Calculated properties

* cubic Laves phase SrPd2 [Fd-3m, No. 227]: DFT (r2SCAN) calculated bandgap 0.00 eV
* Hf-Zr compound HfZr [P-6m2, No. 187], (11-20)-oriented surface, 8.0 Å thin film: DFT-PBE γ_surf 1.75 J/m2
* Cd2SnGeO6 [R3, No. 146], Bi_Ge center, site fraction 1/4: MS2 (remark: doubtful) M_tot per cell 0.481 μ_B, largest local magnetic moment (spin contribution) 0.065 μ_B
* W-Mo compound W3Mo2 [Fmmm, No. 69]: DFT-PBEsol atomic volume 15.6 Å³/atom